Computed values

We ran r2SCAN molecular dynamics on one impact of a neutral 25 eV Ne atom on fluorinated (-111)-oriented surface of monoclinic-phase HfO2 with fluorine at 18.3 atoms per square nanometre (incident along the normal, aimed at a point 0.1 Å from the highest Hf atom, on a line that passes 0.54 Å from F 1.8 Å above the top and 0.10 Å from Hf at the top, slab at 0 K, depths below the host's highest atom, negative above it) (remark: one trajectory, not a mean) and found that its depth of the projectile (at 0.8 fs) is -4.50 Å, its depth of the projectile (at 5 fs) is -3.85 Å, its depth of the projectile (at 9.3 fs) is -3.20 Å, its depth of the projectile (at 13.5 fs) is -2.72 Å, its depth of the projectile (at 16 fs) is -2.55 Å and its depth of the projectile (at 24.8 fs) is -2.22 Å.
We ran harmonic transition-state theory on r2SCAN+rVV10//rev-vdW-DF2 on the conversion of adsorbed HCHO to adsorbed HCO plus adsorbed hydrogen on Ru(0001) covered beforehand by 2.9 TMM per nm² (1.02 nm² cell, tmm: trimethylenemethane) (remark: the same calculation in rev-vdW-DF2 missed its lab check on clean surfaces' barriers) and found that its log10 of the forward rate constant in s⁻¹ (200 °C) is 11.8, its log10 of the forward rate constant in s⁻¹ (300 °C) is 12.0 and its log10 of the forward rate constant in s⁻¹ (400 °C) is 12.2.
We ran PBEsol on HSE06 geometries on Tc replacing Al (Tc_Al) in 2H-aluminum nitride (charge -1, spin 5/2, about C3v symmetry, nucleus: Tc with 4 N at 2.14 to 2.15 Å, part of the defect and with the most spin) (remark: not checked against measurements) and found that its quadrupole coupling eQVzz/h of ⁹⁹Tc is 0.65 MHz.
When Se replacing a dangling-bond N atom whose back-bonds go to two Ga and one Al, near an interface of Si3N4 on polar Al0.25Ga0.75N (1.1 Å into the Al0.25Ga0.75N from interface 2, the N face, (000-1), of Al0.25Ga0.75N against Si3N4) is calculated with hybrid DFT (HSE06) (remark: one site in one model; a metastable level; the carrier is trapped on other atoms nearby; this method missed its lab check), the transition level above valence band of Al0.25Ga0.75N (-1/-2) is 3.61 eV.
We ran rev-vdW-DF2 on r2SCAN+rVV10 geometries on the reaction Si-OH + HBr → Si-Br + H2O of one molecule with one Si-OH bond in Si36O75H6 model of amorphous SiO2 with a 1:6 OH-to-Si ratio (at one 1.61 Å bond picked as typical, with the attacked Si bonded to 4 O, and the leaving O to 1 H and 1 Si at an angle of 121° to the bond) (remark: barely checked against measurements; the glass is a bond-switching model; probably about 0.2 eV too low, to judge by coupled cluster on molecules; the highest of 2 saddles; a higher saddle may lie on the way) and found that its activation barrier (from the molecule's lowest state beside the bond) is 1.39 eV.
When the complex formed by Mg replacing Zn and Ag replacing Zn (Mg_Zn–Ag_Zn) in B4 zinc oxide (charge +1, spin 1, about C1 symmetry, nucleus: O with 3 Zn at 1.96 to 2.01 Å and 1 Ag at 2.08 Å, 2.08 Å from the atom with the most spin) is calculated with hybrid DFT (HSE06), the isotropic ¹⁷O hyperfine coupling a is -12.9 MHz, the axial ¹⁷O hyperfine coupling b (A∥ = a + 2b) is -14.6 MHz, the quadrupole coupling eQVzz/h of ¹⁷O is -2.87 MHz, the field-gradient asymmetry η is 0.16, the net spin on the atom (in its Voronoi cell) is 0.209 electrons and the net s spin on the atom (in its PAW sphere) is 0.005 electrons.
When vanadium replacing Al in sapphire (alumina) (charge +2) is calculated with PBEsol (partly with r2SCAN force constants) + T-matrix (remark: not checked against measurements; the defect's scattering is probably a little low; a charged defect's resonance can depend on the cell's size), the lowest resonant phonon-scattering frequency (sharp or broad, from the scattering phase shifts) is 5.9 THz.
We ran DFT-PBEsol on the band of the Ti-Cl stretch of Cl bonded to Mo and Ti (one mode per cell) at the reacting site before the step TiCl3* → TiCl2* + Cl* (earlier: TiCl4 dissociates at its bond to Cl) on bare molybdenum (110) substrate (1.1 nm² cell) and found that its mean length of the stretching bonds is 2.309 Å.
We ran HSE06 ΔSCF on r2SCAN geometries on the metal atom (of those within 4 Å) whose 1s level changes most at interstitial H (charge +1) in a-In–Ga–Zn–O with cation ratio In:Ga:Zn = 2:3:1 (remark: not checked against measurements; a learned potential made the glass; some sites include a lasting rearrangement of the glass) and found that its scatter (1σ) of the core-level Ga 2p binding-energy shift (over 20 sites where that is Ga) is 0.24 eV.
When an As vacancy near the Al2O3/In-terminated InAs(001) interface (5.1 Å into the InAs from interface 1, the upper cation-terminated (001) face of InAs against Al2O3, at a site bonded to 4 In) is calculated with hybrid DFT (HSE06) (remark: one site in one model), the net spin moment (charge state -2) is 1 μB, the shortest distance across the vacancy, In-In (charge state -2) is 3.14 Å and the largest Hirshfeld spin of one atom, on In (charge state -2) is 0.15 μB.
When As on Se's site in free-standing monolayer 1T-HfSe2 is calculated with r2SCAN+rVV10 (remark: such values missed their lab check), the transition level above valence band (+1/-1) is -0.03 eV, the transition level below conduction band (+1/-1) is 0.98 eV and the transition level relative to the vacuum level (+1/-1) is -5.92 eV.
We ran transition-state theory with Eckart tunneling on ωB97M-V//ωB97X-D3(BJ) on the gas-phase oxidative addition Rh(CH2CHCH2)(CO)2 + H2S → RhH(CH2CHCH2)(SH)(CO)2 (remark: this method missed its lab check on rates; may be far slower at low pressure) and found that its log10 of the rate constant in cm³ molecule⁻¹ s⁻¹ (100 °C, high-pressure limit) is -22.8, its log10 of the rate constant in cm³ molecule⁻¹ s⁻¹ (200 °C, high-pressure limit) is -20.9, its log10 of the rate constant in cm³ molecule⁻¹ s⁻¹ (300 °C, high-pressure limit) is -19.6 and its log10 of the rate constant in cm³ molecule⁻¹ s⁻¹ (400 °C, high-pressure limit) is -18.6.
When the band of the symmetric C-H stretch of CH3 bonded to N (one mode per cell) at the reacting site after the step SiMe3(NMe2) → SiMe3* + NMe2* on W(110)-(2×1)-O with O in threefold hollows at half-monolayer coverage (1.1 nm² cell) is calculated with rev-vdW-DF2 (remark: not checked against measurements; the product may have lower forms), the infrared intensity (per cell, field normal to the surface) is 3.9 km/mol.
When the band of the antisymmetric C-H stretch of CH3 bonded to C (12 modes per cell) at the reacting site after the step O-H* + Hf(OiPr)4 → O-Hf(OiPr)3* + iPrOH on α-cristobalite SiO2(101) with 4.9 single silanols per nm² (1.6 nm² cell) is calculated with rev-vdW-DF2 (remark: the product may have lower forms), the mean length of the stretching bonds is 1.102 Å.
We ran DFT-PBEsol on Mo at a substitutional site (Mo_Nb) in bcc niobium (remark: this method missed its lab check) and found that its isotropic principal value of the elastic dipole (positive if it expands the crystal) is -2.9 eV.
We ran rev-vdW-DF2 on an adlayer of CN on Al-terminated D023-ZrAl3(110) (1.47 nm² cell) (remark: the surface itself rearranges) and found that its work function (4.1 per nm²) is 4.65 eV, its work function (6.8 per nm²) is 4.63 eV and its work function (8.2 per nm²) is 4.71 eV.
When a neutral Ga atom on Si's site in SiC (4H polytype, (11-20) face, H-covered) (1.07 nm² cell) is calculated with r2SCAN+rVV10 (remark: its k-points omit Γ, so the gap may be too wide), the highest occupied level of the slab (with Ga in the third atomic layer, relative to vacuum) is -5.46 eV, the lowest unoccupied level of the slab (with Ga in the third atomic layer, relative to vacuum) is -5.31 eV, the highest occupied level of the slab (with Ga in the fourth atomic layer, relative to vacuum) is -5.38 eV and the lowest unoccupied level of the slab (with Ga in the fourth atomic layer, relative to vacuum) is -5.24 eV.
When a Zn atom (with a share of the trapped electrons; neighbours O at 1.89, 2.04 and 2.07 Å; nearest metal In at 2.56 Å; 2.62 Å from the defect) at interstitial H (charge -1; as a hydroxyl; nearest metals Zn at 2.6 Å, Zn at 2.7 Å, In at 2.7 Å, Ga at 3.0 Å and Zn at 3.2 Å) in a-In–Ga–Zn–O with cation ratio In:Ga:Zn = 2:1:2 is calculated with LAK ΔSCF on r2SCAN geometries (remark: not checked against measurements; a learned potential made the glass; it may ionize in a larger cell; metals trap two of the electrons, and in HSE06 such forms are almost never as stable as charge +1; includes a lasting rearrangement of the glass; without the cell's charged background, about 0.2 eV higher per unit of positive charge), the core-level Zn 2p binding-energy shift (relative to its element's mean in the defect-free film) is -0.04 eV.
We ran HISS on the complex formed by a Zn antisite on the Ga site and N replacing O (Zn_Ga–N_O) in IGZO (space group P2/m, #10) (with its cations ordered, on the O site with 2 Ga + 2 Zn neighbours at a mean 1.99 Å, net spin 2 μB at charge +2 and 1 μB at charge +1, in a metastable form at charge +1) (remark: one charge is never the lowest (negative U)) and found that its mass-weighted displacement ΔQ between the charge states (+2/+1) is 3.38 amu^½ Å and its largest displacement of an atom between the charge states (+2/+1) is 0.21 Å.
We ran B2GP-PLYP-D3(BJ)//ωB97X-D3(BJ) on the gas-phase dissociative electron attachment e⁻ + Hf(allyl)(NMe2)3 → Hf(allyl)(NMe2)2⁻ + NMe2 (remark: not checked against measurements) and found that its thermochemical threshold energy at 0 K is 3.26 eV.
We ran DFT (r2SCAN) on a free-standing (112) slab, 0.41 nm thick, of diplatinum silicide (space group I4/mmm, #139) (2 atomic layers, 300 K, current along [1-10]) (remark: not checked against measurements) and found that its ballistic conductance per width (Fermi level shifted by -0.2 eV) is 3.30 G₀/nm, its ballistic conductance per width (Fermi level shifted by -0.1 eV) is 3.27 G₀/nm, its ballistic conductance per width (Fermi level shifted by +0.1 eV) is 3.42 G₀/nm and its ballistic conductance per width (Fermi level shifted by +0.2 eV) is 3.29 G₀/nm.
We ran B2GP-PLYP-D3(BJ)//ωB97X-D3(BJ) on the gas-phase ion-pair formation e⁻ + V(tBu)Cl3 → V(tBu)Cl2⁺ + Cl⁻ + e⁻ (remark: not checked against measurements; spin-contaminated) and found that its thermochemical threshold energy at 0 K is 7.79 eV.
We ran hybrid DFT (HSE06) on Ir in an interstitial position (Ir_i) in β-silicon nitride (charge -2, spin 1/2, about C3h symmetry, nucleus: Si with 4 N at 1.73 to 1.75 Å, 3.09 Å from the atom with the most spin, mean of 6 alike) (remark: this charge is never the stable one) and found that its net spin on the atom (in its Voronoi cell) is 0.001 electrons and its net p spin on the atom (in its PAW sphere) is -0.001 electrons.
When the band of the rock of CH3 bonded to N (mixed with the antisymmetric deformation of CH3 bonded to N; the highest in wavenumber of 3 such; 4 modes per cell) at the reacting site after the step Hf(NMe2)4 → Hf(NMe2)3* + NMe2* on GaN(10-10), clean surface (1.0 nm² cell) is calculated with DFT-PBEsol (remark: not checked against measurements; the product may have lower forms), the infrared intensity (per cell, field normal to the surface) is 28 km/mol.
We ran ωB97M-V/SMD//B3LYP-D4 on the aqueous cleavage of the Si-O bond of Si-OH at a corner of the cage Si4O6, whose other corners bear H (a cluster model of SiO2) by water (3 further explicit waters, in pure water, associative path) (remark: this method missed its lab check) and found that its Gibbs energy of the product complex relative to the separated reactants (25 °C) is 14.7 kJ/mol.
We ran DFT-PBEsol on Sb diffusion along the Σ11 [1-10] symmetric tilt boundary with a (113) boundary plane in fcc Rh (remark: the same calculation in r2SCAN missed its lab check) and found that its segregation energy from its most stable site in bulk Rh (negative if bound) is -0.35 eV.
We ran rev-vdW-DF2 on an ordered monolayer of the phosphonic acid C10H6F17O3P (R-PO(OH)2 → RPO3H* + ½ H2, R = 1H,1H,2H,2H-perfluorodecyl) on adsorbate-free Pd(111) surface (remark: not checked against measurements; r2SCAN+rVV10's magnetism here may be an artefact; a small difference, which magnifies errors; at one density or more, without spin, though the layer may be magnetic) and found that its reaction energy per added molecule (on going from 2.54 to 3.05 per nm², negative if favourable) is -2.1 eV.
When CHCHCCHCH* → CHCHCCHC* + H* on the Al-terminated NiAl(100) surface is calculated with harmonic transition-state theory on optB88-vdW//rev-vdW-DF2 (remark: the same calculation in rev-vdW-DF2 missed its lab check on barriers), the log10 of the forward rate constant in s⁻¹ (200 °C) is -8.1, the log10 of the forward rate constant in s⁻¹ (300 °C) is -4.4, the log10 of the forward rate constant in s⁻¹ (400 °C) is -1.8 and the log10 of the backward rate constant in s⁻¹ (300 °C, per site at unit coverages) is 2.1.
We ran PBE0-D3(BJ)/SMD//B3LYP-D4 on HF2⁻-mediated Si–N bond breaking in the Si(OH)3-NH2 cluster model of silicon nitride in water (no further explicit waters, etchant at 1 mol/L, associative path) (remark: this method missed its lab check; with so few waters the barrier may be far off; ωB97M-V's Si-N barriers are far below those from measured etch rates) and found that its Gibbs energy barrier at 25 °C (largest rise from the reactants or any minimum reached first) is 60.2 kJ/mol and its log10 of the Eyring rate per bond in s⁻¹ (25 °C, 1 mol/L of etchant) is 2.3.
We ran rev-vdW-DF2//r2SCAN+rVV10 on the reaction HfH3* + F* → Hf vacancy + HfH3F(g) at a top Hf atom (originally bonded to 6 F) on HfF4(-111) (1.78 nm² cell) (remark: not checked against measurements) and found that its desorption energy of the etch product is 3.22 eV.
We ran transition-state theory on r2SCAN+rVV10 on the reaction SiCl3* + H* → SiCl2* + HCl(g) (elimination from an adsorbed fragment; the group's Cl leaves with the other site's H) at two bonded surface atoms (Ge-SiCl3 and Ge-H) on otherwise H-passivated Ge(110) surface (1.36 nm² cell) (remark: not checked against measurements; a state with two lone dangling bonds may have a lower, spin-polarized form) and found that its log10 of the rate constant of crossing the barrier in s⁻¹ (300 °C) is -8.0, its log10 of the rate constant of crossing the barrier in s⁻¹ (400 °C) is -4.8 and its log10 of the rate constant of crossing the barrier in s⁻¹ (500 °C) is -2.5.
We ran ωB97M-V//ωB97X-D3(BJ) on the gas-phase dissociation La(NCO)3⁻ → La(NCO)2⁻ + NCO (remark: not checked against measurements) and found that its dissociation energy at 0 K is 5.41 eV.